Si-H/NH-terminated β-Si3N4(0001) (6.0 and 6.0 nm⁻², respectively), Mo(CO)6 adsorbed, 1.50 nm² supercell
functional: transition-state theory on r2SCAN+rVV10
remark: not checked against measurements
log10 of the rate constant for non-dissociative desorption in s⁻¹ at 150 °C: 12.3

amorphous Al2O3 with 7.2 OH per nm², dicarbonyl(methylcyclopentadienyl)(nitrosyl)molybdenum adsorbed on a full inhibitor layer of aniline (bound by aniline + OH* → C6H6N* + H2O; 4.5 per nm²), less one molecule per cell,, 1.11 nm² cell
functional: transition-state theory on rev-vdW-DF2//r2SCAN+rVV10
remark: not checked against measurements; one patch of a glass that a learned potential made; the slab has a lower form; with estimated vibrations
log10 of the rate constant for non-dissociative desorption in s⁻¹ at 150 °C: 12.8

native copper oxide modeled as Cu2O(100) with 5.6 bridging OH nm⁻², bis(ethylcyclopentadienyl)ruthenium adsorbed on a full inhibitor layer of ethanol (bound by EtOH + OH* → C2H5O* + H2O; 5.6 per nm²), less one molecule per cell,, 1.43 nm² supercell
functional: transition-state theory on rev-vdW-DF2//r2SCAN+rVV10
remark: not checked against measurements; with estimated vibrations
log10 of the rate constant for non-dissociative desorption in s⁻¹ at 150 °C: 12.7

clean W(110) surface, tetrakis(tert-butoxo)hafnium adsorbed on a full inhibitor layer of butylphosphonic acid (bound by BuPO3H2 → PC4H10O3* + ½ H2; 5.4 per nm²), 1.48 nm² supercell
functional: transition-state theory on r2SCAN+rVV10
remark: not checked against measurements; with estimated vibrations
log10 of the rate constant for non-dissociative desorption in s⁻¹ at 150 °C: 11.8

chlorinated (-111) surface of monoclinic HfO2 with terminal and bridging Cl coverages of 2.3 and 6.9 nm⁻², respectively, MoCl5 adsorbed, 1.31 nm² supercell
functional: transition-state theory on rev-vdW-DF2//r2SCAN+rVV10
remark: not checked against measurements; includes the strain of a crowded layer
log10 of the rate constant for non-dissociative desorption in s⁻¹ at 150 °C: 12.8

silicon (100) surface, 2×1 dimer reconstruction, with one hydrogen atom on each dimer atom, dichlorobis(cyclopentadienyl)hafnium adsorbed, 1.18 nm² supercell
functional: transition-state theory on HSE06-D3(BJ)//r2SCAN+rVV10
remark: not checked against measurements
log10 of the rate constant for non-dissociative desorption in s⁻¹ at 150 °C: 9.9
log10 of the rate constant for non-dissociative desorption in s⁻¹ at 250 °C: 11.4
log10 of the rate constant for non-dissociative desorption in s⁻¹ at 350 °C: 12.3
log10 of the rate constant for non-dissociative desorption in s⁻¹ at 450 °C: 13.0

clean Ru(0001) surface, tetrakis(tert-butoxo)hafnium adsorbed on a full inhibitor layer of 3-hexyne (bound by hexyne → C6H9* + ½ H2; 3.2 per nm²), less one molecule per cell,, 1.57 nm² supercell
functional: transition-state theory on r2SCAN+rVV10
remark: not checked against measurements; with estimated vibrations
log10 of the rate constant for non-dissociative desorption in s⁻¹ at 150 °C: 11.5

clean TiN(100), tricarbonyl(trimethylenemethane)ruthenium adsorbed on a full inhibitor layer of pyridine (bound by pyridine → C5H4N* + ½ H2; 4.5 per nm²), 1.78 nm² supercell
functional: transition-state theory on optB88-vdW//r2SCAN+rVV10
remark: not checked against measurements; its electronic state is in doubt; with estimated vibrations
log10 of the rate constant for non-dissociative desorption in s⁻¹ at 150 °C: 12.5

hydroxylated m-ZrO2(-111) with 4.5 × 10¹⁴ bridging OH/cm², HfCl4 adsorbed on a full inhibitor layer of butylphosphonic acid (bound by BuPO3H2 + OH* → PC4H10O3* + H2O; 4.5 per nm²), less one molecule per cell,, 1.33 nm² supercell
functional: transition-state theory on rev-vdW-DF2//r2SCAN+rVV10
remark: not checked against measurements; a better pose may have been missed; the reference layer relaxed to a lower form; with estimated vibrations
log10 of the rate constant for non-dissociative desorption in s⁻¹ at 150 °C: 12.8

bare Mo(110), H2 adsorbed on a full inhibitor layer of ethanol (bound by EtOH → C2H5O* + ½ H2; 5.9 per nm²), 1.54 nm² cell
functional: transition-state theory on rev-vdW-DF2//r2SCAN+rVV10
remark: r2SCAN+rVV10 missed its lab check on layers' densities and losses; the reference surface relaxed to a lower form
log10 of the rate constant for non-dissociative desorption in s⁻¹ at 150 °C: 12.1
log10 of the rate constant for non-dissociative desorption in s⁻¹ at 250 °C: 12.0
log10 of the rate constant for non-dissociative desorption in s⁻¹ at 350 °C: 12.0
log10 of the rate constant for non-dissociative desorption in s⁻¹ at 450 °C: 11.9

AlN(0001) (3 NH2 + 1 NH3 on every four surface Al atoms) with the surface product of N-H* + MoF6 → N-MoF5* + HF, H2 adsorbed, 1.00 nm² supercell
functional: transition-state theory on rev-vdW-DF2//r2SCAN+rVV10
remark: not checked against measurements; the polar slab has an unscreened field; the precursor's own reaction is doubtful; the reference surface relaxed to a lower form
log10 of the rate constant for non-dissociative desorption in s⁻¹ at 450 °C: 13.1

a-InGaZnO4 (6.9 OH/nm²), MoO2Cl2 adsorbed on a full inhibitor layer of aniline (bound by aniline + OH* → C6H6N* + H2O; 4.3 per nm²), 1.16 nm² supercell
functional: transition-state theory on rev-vdW-DF2//r2SCAN+rVV10
remark: not checked against measurements; one patch of a glass that a learned potential made; the slab has a lower form; with estimated vibrations
log10 of the rate constant for non-dissociative desorption in s⁻¹ at 250 °C: 13.0

methylated amorphous SiO2 (a model of SiOCH), with 2.8 Si-CH3 and 1.4 OH per nm², (cyclopentadienyl)trimethoxohafnium adsorbed, 1.45 nm² cell
functional: transition-state theory on rev-vdW-DF2//r2SCAN+rVV10
remark: not checked against measurements; one patch of a glass that a learned potential made; the slab may have a lower form
log10 of the rate constant for non-dissociative desorption in s⁻¹ at 150 °C: 12.3

native oxide of tungsten, modeled as amorphous WO3 with 4.1 OH per nm², tetrakis(dimethylamido)hafnium adsorbed on a full inhibitor layer of bis(dimethylamino)dimethylsilane (bound by SiMe2(NMe2)2 + 2 H* → SiC4H13N* + C2H7N; 2.0 per nm²), 1.46 nm² supercell
functional: transition-state theory on rev-vdW-DF2//r2SCAN+rVV10
remark: not checked against measurements; one patch of a glass that a learned potential made; other bonds change too; with estimated vibrations
log10 of the rate constant for non-dissociative desorption in s⁻¹ at 150 °C: 12.6

bare Cu(111), tricarbonyl(2,3-dimethylbutadiene)ruthenium adsorbed on a full inhibitor layer of 3-hexyne (bound by hexyne → C6H9* + ½ H2; 2.7 per nm²), 1.48 nm² cell
functional: transition-state theory on r2SCAN+rVV10
remark: not checked against measurements; with estimated vibrations
log10 of the rate constant for non-dissociative desorption in s⁻¹ at 150 °C: 12.2

amorphous Ta2O5 with 4.7 OH per nm², carrying the product of MoCl5 → MoCl4* + Cl* (with one of the surface's O pulled off it and onto the Mo in the product's settled form), H2 adsorbed, 1.27 nm² cell
functional: transition-state theory on rev-vdW-DF2//r2SCAN+rVV10
remark: not checked against measurements; one patch of a glass that a learned potential made; the precursor's own reaction is doubtful; the reference surface relaxed to a lower form; the slab has a lower form
log10 of the rate constant for non-dissociative desorption in s⁻¹ at 150 °C: 12.8
log10 of the rate constant for non-dissociative desorption in s⁻¹ at 250 °C: 12.8
log10 of the rate constant for non-dissociative desorption in s⁻¹ at 350 °C: 12.7
log10 of the rate constant for non-dissociative desorption in s⁻¹ at 450 °C: 12.7